According to DFT-PBEsol, the band of the bend of OH bonded to two Zr (the 3rd highest in wavenumber of 4 such; one mode per cell) at the reacting site after the step O-H* + MoO2Cl2 → O-MoO2Cl* + HCl on hydroxylated m-ZrO2(-111) (4.5 μ-OH per nm²) (in-plane cell area of 1.3 nm²) (remark: not checked against measurements; the product may have lower forms) has an IR intensity per cell with the field normal to the surface of 6.1 km/mol.
At the DFT-HSE06 level, an As-on-O substitution in β-gallium sesquioxide (O sublattice position coordinated by 3 Ga atoms, mean separation 1.91 Å, total spin magnetization 1 μB (charge state 0), 0 μB (charge state -1)) (remark: one charge is never the lowest (negative U)) shows an acceptor level (0/−1) above Ev of 2.90 eV and an acceptor level (0/−1) below Ec of 1.31 eV.
According to LAK on r2SCAN geometries, an O atom (of a hydroxyl; neighbours Ga at 2.15 Å (which has 5 O), In at 2.16 Å (5 O); H at 0.967 Å; 0.97 Å from the defect) at interstitial H (charge +1; as a hydroxyl; nearest metals Ga at 2.6 Å, In at 2.6 Å, In at 2.6 Å, In at 3.0 Å and Zn at 3.2 Å) in amorphous In-Ga-Zn-O (In:Ga:Zn = 3:1:1) (remark: such values missed their lab check; a learned potential made the glass) has a NQCC C_Q for ¹⁷O of -7.05 MHz and an EFG asymmetry parameter η of 0.42.
According to r2SCAN + T-matrix and Boltzmann transport, interstitial O in zinc-blende BP [F-43m] (neutral, 1e20 defects/cm³) (remark: this method missed its lab check; rough, as an atom is too loosely held to be harmonic) has a lattice thermal conductivity κL at 200 K of 380 W/m-K, a lattice thermal conductivity κL at 400 K of 180 W/m-K and a lattice thermal conductivity κL at 600 K of 124 W/m-K.
According to DFT-r2SCAN, the antipolar Pbca phase of HfO2 (coherent with the (011) plane of the polar phase at +3% biaxial strain, in its own most stable orientation) (remark: not checked against measurements) has a short lattice constant of the pseudocubic cell of 5.014 Å, a length of the middle pseudocubic axis of 5.091 Å and a largest of the three pseudocubic cell lengths of 5.404 Å.
At the PBE0-D3(BJ)//ωB97X-D3(BJ) level, the gas-phase dissociative electron attachment e⁻ + HNiPr2 → NHiPr + iPr⁻ (parent molecule: diisopropylamine) (remark: not checked against measurements) shows a thermochemical threshold Eth(0 K) of 3.64 eV.
According to DFT-r2SCAN, near-interface oxygen vacancy in a-Y2O3/a-SiO2 (0.7 Å into the amorphous Y2O3 from interface 1, total charge +1, reaction: H in the O vacancy → the vacancy + H on a nearby anion) (remark: one path at one site in one model; the products have a lower arrangement; not checked against measurements) has an Ea,rev of 0.82 eV and a total-energy change from initial to final state of 2.03 eV.
According to PBEsol on HSE06 geometries, a substitutional Mg impurity in diamond cubic elemental silicon (charge -1, spin 1/2, about C3v symmetry, nucleus: Si with 4 Si at 2.32 to 2.36 Å, 2.32 Å from the atom with the most spin, mean of 3 alike) has a Voronoi spin population of the atom of 0.023 electrons.
According to r2SCAN+rVV10, the reaction O-[C5H13O2Si]* + RuCp2 → O-Ru(C5H5)* + [C5H13O2Si]C5H5 (RuCp2 = bis(cyclopentadienyl)ruthenium) at a full inhibitor layer of trimethoxy(propyl)silane (bound by Si(nPr)(OMe)3 + H* → SiC5H13O2* + CH4O; 2.8 per nm²), less one molecule per cell, on amorphous SiO2 with 4.1 OH per nm² (1.45 nm² cell) (remark: not checked against measurements; a higher saddle may lie on the way; from a constrained structure, not a true saddle; one patch of a glass that a learned potential made; the slab has a lower form) has a transition-state energy relative to the separated reactants of 3.06 eV and an activation energy from the adsorbed state of 3.79 eV.
At the r2SCAN + Landauer transport level, the fcc Rh(111) / 4 atomic planes of Mo2N (fcc metal with ordered N in half of its octahedral holes)(001) / fcc Rh(111) junction (bottom-up layer order, 15:5:15 surface meshes in the common cell, largest strain 2.5%, in-plane misorientation of close-packed rows 4° between layers 1 and 2 and 4° between layers 2 and 3, twinned electrodes) (remark: this method missed its lab check on sharp joins of pure metals; an idealized interface; it has moments that may be an artifact) shows a RA product of 2.36 fΩ m², a ⟨R⟩, average electron reflection probability of 84.1 % and a Landauer conductance per unit area of 0.3565 ×10¹⁵ S/m².
According to HISS, an Au-on-Si substitution in 4H-carborundum [P6_3mc] (at the h site of Si, total magnetic moment 1 μ_B for q = -2 and 0 μ_B for q = -3) (remark: such barriers missed their lab check, and real ones can be far lower) has a classical activation energy for electron capture at charge -2, from the CC diagram of 0.15 eV and a Marcus barrier for electron capture in charge state -2 of 0.15 eV.
According to RPBE//r2SCAN+rVV10, formerly bare TiN(100) after exchanging 1.4 N per nm² for F at 3 F per N (surface area of 0.71 nm² per cell) has a Φ of 4.12 eV and a change in surface work function compared with the surface before modification of 1.49 eV.